Crystal  Space group  Method  Remark  Maximum zone-center phonon frequency (no LO-TO splitting) [cm-1]
orthorhombic CrMg14CaO16  Pmmm  r2SCAN+U  without LO-TO splitting  673